Calculated properties

TaZrB2N in R3m | r2SCAN | energy of formation -1.14 eV per atom
cesium bromodiiodide (CsI2Br) in Cmc21 | r2SCAN+rVV10 | calculated band gap 1.83 eV
CuCsCl2 in Cmcm | r2SCAN+rVV10 (remark: or more) | hole mass in the heaviest direction 50 mₑ
antiperovskite Mg3SbN | r2SCAN, of the electrons alone, at long wavelengths | refractive index 3.224 | birefringence 0.000
NaNbN2 in Cm | r2SCAN | energy of formation -0.99 eV per atom
LaDyAl4 in F-43m | r2SCAN with the coupling to phonons | Sommerfeld coefficient γ in r2SCAN 29.82 mJ/(mol K²)
Ag2Tl3Te6 in I4/mmm, wavelength: 633, thickness: 10 | PBEsol | least plasma energy over polarisations 0.59 eV | ratio of the second-greatest to the greatest of the three principal plasma energies 1 | reflectance at 633 nm 49 % | plasmonic quality −ε1/ε2 at 633 nm 0.00 | lightness L* 69 | redness a* 9
Lu3In3SnTe7 in R3 | r2SCAN+rVV10 | volume 31.9 Å³ per atom
In2PtNa in Fm-3m, wavelength: 633, thickness: 10 | PBE | least plasma energy over polarisations 6.06 eV | energy of the lowest plasmon 11.29 eV | reflectance at 633 nm 70 % | plasmonic quality −ε1/ε2 at 633 nm 0.52 | lightness L* 89 | redness a* -6
VTaO5 in Pnma | r2SCAN | density 4.50 g/cm³ | energy above competing phases -39 meV/atom | cohesive energy 6.67 eV/atom
LiZn2Al in Fm-3m | PBE | energy of formation -0.14 eV per atom
AlAuHf in P63/mmc | r2SCAN+rVV10 | energy of formation -0.57 eV per atom